Simulation summary

Crystal	Space group	Method	CBM effective mass [m_e]
Au3 Se4 V1	P4̄3m	r²SCAN	1.68